- a-MoO3 with 4.1 OH/nm² (Mo native oxide model), reaction Ru(EtCp)2 → C14H17Ru* + H* (by C-H scission, and then H2O leaves to the gas; Ru(EtCp)2 = bis(ethylcyclopentadienyl)ruthenium) at a full inhibitor layer of butanethiol (bound by BuSH + OH* → C4H9S* + H2O; 4.1 per nm²), less one molecule per cell,, 1.46 nm² supercell, gas pressure 10 Pa: transition-state theory on optB88-vdW//r²SCAN+rVV10 (remark: not checked against measurements; one patch of a glass that a learned potential made; with estimated vibrations) log10 of the first-order rate constant for reaction of the adsorbed species, in s⁻¹, at 250 °C -7.8
- NH2-covered SiO2(101) in the α-cristobalite phase with an areal density of 4.9 NH2/nm², reaction N-H* + MoOCl4 → N-MoCl4(OH)*, 1.63 nm² supercell, gas pressure 10 Pa: transition-state theory on rev-vdW-DF2//r²SCAN+rVV10 (remark: this method missed its lab check on sticking probabilities; other bonds change too; the saddle may be that of another motion; the slab has a lower form; the surface is metastable, as it has a lower form; with estimated vibrations) log10 of the first-order rate constant for reaction of the adsorbed species, in s⁻¹, at 250 °C -0.9
- monoclinic HfO2(001) (aminated, bridging NH2: 3.8 nm⁻², bridging OH: 3.8 nm⁻²), reaction N-H* + Ru(tmm)(CO)3 → N-Ru(CO)3(tmm·H)* (Ru(tmm)(CO)3 = tricarbonyl(trimethylenemethane)ruthenium), 1.06 nm² supercell, gas pressure 10 Pa: transition-state theory on optB88-vdW//r²SCAN+rVV10 (remark: r2SCAN+rVV10 missed its lab check on sticking probabilities; a lower, reacted state exists; the slab has a lower form; with estimated vibrations) log10 of the first-order rate constant for reaction of the adsorbed species, in s⁻¹, at 250 °C -1.0
- bare Mo(110) surface, reaction MoO2Cl2 → MoOCl2* + O* at a full inhibitor layer of methanesulfonic acid (bound by MeSO3H → CH3SO3* + ½ H2; 5.9 per nm²), 1.54 nm² supercell, gas pressure 10 Pa: transition-state theory on optB88-vdW//r²SCAN+rVV10 (remark: not checked against measurements; an inhibitor lifts off the surface, over an unknown barrier; from a constrained structure, not a true saddle; includes a rearrangement of the surface; the inhibitors move aside, over an unknown barrier; the top may be a constrained point on the way into the layer; with estimated vibrations) log10 of the first-order rate constant for reaction of the adsorbed species, in s⁻¹, at 400 °C 1.8, base-10 logarithm of the reverse rate coefficient in s⁻¹ at 400 °C 6.0
- native oxide of tungsten, modeled as amorphous WO3 with 4.1 OH per nm², reaction Mo(PhEt)2 → C16H19Mo* + H* (by C-H scission; Mo(PhEt)2 = bis(ethylbenzene)molybdenum), 1.46 nm² supercell, gas pressure 10 Pa: transition-state theory on optB88-vdW//r²SCAN+rVV10 (remark: r2SCAN+rVV10 missed its lab check on sticking probabilities; a lower path may exist; an electron probably moves on adsorption; an upper limit; one patch of a glass that a learned potential made; the adsorbed molecule is an ion; with estimated vibrations) log10 of the first-order rate constant for reaction of the adsorbed species, in s⁻¹, at 250 °C -20.6
- clean TiN(100) surface, reaction [C4H9S]* + Ru(EtCp)(NC4H4) → EtCp* + [C4H9S]Ru(NC4H4) (Ru(EtCp)(NC4H4) = (ethylcyclopentadienyl)(pyrrolyl)ruthenium) at a full inhibitor layer of butanethiol (bound by BuSH → C4H9S* + ½ H2; 5.6 per nm²), less one molecule per cell,, 1.78 nm² supercell, gas pressure 10 Pa: transition-state theory on optB88-vdW//r²SCAN+rVV10 (remark: not checked against measurements; from a constrained structure, not a true saddle; its electronic state is in doubt; the reference layer relaxed to a lower form; with estimated vibrations) log10 of the first-order rate constant for reaction of the adsorbed species, in s⁻¹, at 250 °C -29.7
- Ru(0001) surface covered by disordered RuO2 with 3.8 OH/nm² (Ru native-oxide model), reaction Mo(NtBu)2(NMe2)2 → C12H29MoN4* + H* (by C-H scission; Mo(NtBu)2(NMe2)2 = bis(tert-butylimido)bis(dimethylamido)molybdenum), 1.57 nm² supercell, gas pressure 10 Pa: transition-state theory on rev-vdW-DF2//r²SCAN+rVV10 (remark: this method missed its lab check on sticking probabilities; includes a change of the surface's moments; its electronic state is in doubt; one patch of a glass that a learned potential made; with estimated vibrations) log10 of the first-order rate constant for reaction of the adsorbed species, in s⁻¹, at 250 °C 2.9
- bare Cu(111) surface, reaction [C8H20NSi]* + Ru(EtCp)2 → EtCp* + [C8H20NSi]Ru(EtCp)* (Ru(EtCp)2 = bis(ethylcyclopentadienyl)ruthenium) at a full inhibitor layer of butyl(dimethylamino)dimethylsilane (bound by SiMe2(nBu)(NMe2) → SiC8H20N* + ½ H2; 1.3 per nm²), 1.48 nm² supercell, gas pressure 10 Pa: transition-state theory on optB88-vdW//r²SCAN+rVV10 (remark: not checked against measurements; an unconfirmed saddle; with estimated vibrations) log10 of the first-order rate constant for reaction of the adsorbed species, in s⁻¹, at 250 °C -11.0
- N-MoOF3* on AlN(0001) (surface Al terminated by 75% NH2 and 25% NH3), formed by reaction of MoOF4 with N-H* and elimination of HF, reaction MoOF3* + H2 → MoHF3(OH)*, 1.00 nm² supercell, gas pressure 10 Pa: transition-state theory on rev-vdW-DF2//r²SCAN+rVV10 (remark: not checked against measurements; the adsorbed and transition states count from slightly different forms of the surface; the polar slab has an unscreened field; the precursor's own reaction is doubtful; the reference surface relaxed to a lower form; with estimated vibrations) log10 of the first-order rate constant for reaction of the adsorbed species, in s⁻¹, at 250 °C -6.8
- Si0.5Ge0.5(100)-(2×1), with one H on each dimer atom, reaction MoCl5 → MoCl4* + Cl* (opening one of the surface's Si-Ge bonds), 1.22 nm² cell, gas at 10 Pa: transition-state theory on HSE06-D3(BJ)//r²SCAN+rVV10 (remark: r2SCAN+rVV10 missed its lab check on sticking probabilities; a higher saddle may lie on the way; its electronic state is in doubt; one random arrangement of the alloy; other bonds change too; with estimated vibrations) log10 of the first-order rate constant for reaction of the adsorbed species, in s⁻¹, at 250 °C 5.4
- OH-terminated 4H-SiC(0001) (one OH per surface Si atom), reaction O-H* + Mo(PhEt)2 → O-Mo(PhEt)(PhEt·H)* (Mo(PhEt)2 = bis(ethylbenzene)molybdenum), 0.98 nm² supercell, gas pressure 10 Pa: transition-state theory on optB88-vdW//r²SCAN+rVV10 (remark: r2SCAN+rVV10 missed its lab check on sticking probabilities; a lower path may exist; an electron probably moves on adsorption; crowded by its periodic images; on the hexagonally stacked one of this polytype's two terraces; with estimated vibrations) log10 of the first-order rate constant for reaction of the adsorbed species, in s⁻¹, at 250 °C -9.2
- Cu2O(100) with 5.6 bridging OH per nm² (a model of copper's native oxide), carrying the product of O-H* + Ru(EtCp)(NC4H4) → O-Ru(EtCp)* + pyrrole, reaction Ru(EtCp)* + H2 → RuH(EtCp)* + H* (with that H on an atom that held the fragment), 1.43 nm² supercell, gas pressure 10 Pa: transition-state theory on optB88-vdW//r²SCAN+rVV10 (remark: not checked against measurements; a lower path may exist; the precursor's own reaction is doubtful; with estimated vibrations) log10 of the first-order rate constant for reaction of the adsorbed species, in s⁻¹, at 250 °C 1.0
- monoclinic ZrO2(-111), hydroxylated (4.5 bridging OH per nm²), reaction O-H* + Ru(C6H6)(chd) → O-Ru(chd)(C6H6·H)* (Ru(C6H6)(chd) = (benzene)(1,3-cyclohexadiene)ruthenium), 1.33 nm² supercell, gas pressure 10 Pa: transition-state theory on ωB97M-V//r²SCAN+rVV10 (remark: r2SCAN+rVV10 missed its lab check on sticking probabilities; a higher saddle may lie on the way; a lower path may exist; with estimated vibrations) log10 of the first-order rate constant for reaction of the adsorbed species, in s⁻¹, at 250 °C -14.1
- hydroxylated (0001) face of hexagonal La2O3 at an areal OH density of 10.0 nm⁻², reaction HfCl4 → HfCl3* + Cl* at a full inhibitor layer of aniline (bound by aniline + OH* → C6H6N* + H2O; 3.3 per nm²), less one molecule per cell,, 1.20 nm² supercell, gas pressure 10 Pa: transition-state theory on optB88-vdW//r²SCAN+rVV10 (remark: not checked against measurements; from a constrained structure, not a true saddle; the inhibitors move aside, over an unknown barrier; the slab has a lower form; the surface has many forms, and lower ones may exist; with estimated vibrations) log10 of the first-order rate constant for reaction of the adsorbed species, in s⁻¹, at 250 °C 8.0
- bare W(110), reaction MoO2(acac)2 → MoO(acac)2* + O* (MoO2(acac)2 = bis(acetylacetonato)dioxomolybdenum) at a full inhibitor layer of butanethiol (bound by BuSH → C4H9S* + ½ H2; 6.1 per nm²), less one molecule per cell,, 1.48 nm² cell, gas at 10 Pa: transition-state theory on optB88-vdW//r²SCAN+rVV10 (remark: not checked against measurements; from a constrained structure, not a true saddle; the inhibitors move aside, over an unknown barrier; the reference layer relaxed to a lower form; the top may be a constrained point on the way into the layer; with estimated vibrations) log10 of the first-order rate constant for reaction of the adsorbed species, in s⁻¹, at 250 °C -21.4
- amorphous Al2O3 with 7.2 OH per nm², reaction O-H* + AlMe2(OiPr) → O-AlMe2* + iPrOH (AlMe2(OiPr) = isopropoxodimethylaluminium) at a full inhibitor layer of aniline (bound by aniline + OH* → C6H6N* + H2O; 4.5 per nm²), less one molecule per cell,, 1.11 nm² cell, gas at 10 Pa: transition-state theory on HSE06-D3(BJ)//r²SCAN+rVV10 (remark: not checked against measurements; from a constrained structure, not a true saddle; one patch of a glass that a learned potential made; the slab has a lower form; the top may be a constrained point on the way into the layer; with estimated vibrations) log10 of the first-order rate constant for reaction of the adsorbed species, in s⁻¹, at 250 °C 1.1
- clean NiAl(110) surface, reaction [C6H6N]* + Ru(EtCp)2 → EtCp* + [C6H6N]Ru(EtCp) (Ru(EtCp)2 = bis(ethylcyclopentadienyl)ruthenium) at a full inhibitor layer of aniline (bound by aniline → C6H6N* + ½ H2; 4.3 per nm²), less one molecule per cell,, 0.92 nm² supercell, gas pressure 10 Pa: transition-state theory on rev-vdW-DF2//r²SCAN+rVV10 (remark: not checked against measurements; a higher saddle may lie on the way; a lower path may exist; crowded by its periodic images; from a constrained structure, not a true saddle; with estimated vibrations) log10 of the first-order rate constant for reaction of the adsorbed species, in s⁻¹, at 250 °C -24.1
- bare Co(0001) surface, reaction Mo(NtBu)2(NMe2)2 → Mo(NtBu)2(NMe2)* + NMe2* (Mo(NtBu)2(NMe2)2 = bis(tert-butylimido)bis(dimethylamido)molybdenum), 1.47 nm² supercell, gas pressure 10 Pa: transition-state theory on optB88-vdW//r²SCAN+rVV10 (remark: r2SCAN+rVV10 missed its lab check on sticking probabilities; from a constrained structure, not a true saddle; with estimated vibrations) log10 of the first-order rate constant for reaction of the adsorbed species, in s⁻¹, at 250 °C 11.0
- bare Ru(0001) surface, reaction [C9H15N2]* + Hf(NMe2)4 → NMe2* + [C9H15N2]Hf(NMe2)3* (Hf(NMe2)4 = tetrakis(dimethylamido)hafnium) at a full inhibitor layer of 1,3-diisopropylimidazol-2-ylidene (bound by IiPr → C9H15N2* + ½ H2; 1.9 per nm²), 1.57 nm² supercell, gas pressure 10 Pa: transition-state theory on optB88-vdW//r²SCAN+rVV10 (remark: not checked against measurements; from a constrained structure, not a true saddle; with estimated vibrations) log10 of the first-order rate constant for reaction of the adsorbed species, in s⁻¹, at 250 °C -32.3
- wurtzite CoO(0001) with 5.7 bridging OH per nm² (a model of cobalt's native oxide), reaction O-H* + Ru(tmm)(CO)3 → O-Ru(CO)3(tmm·H)* (Ru(tmm)(CO)3 = tricarbonyl(trimethylenemethane)ruthenium) at a full inhibitor layer of 3-hexyne (bound by hexyne + H* → C6H11*; 2.8 per nm²), less one molecule per cell,, 1.40 nm² cell, gas at 10 Pa: transition-state theory on HSE06-D3(BJ)//r²SCAN+rVV10 (remark: not checked against measurements; with estimated vibrations) log10 of the first-order rate constant for reaction of the adsorbed species, in s⁻¹, at 250 °C -2.2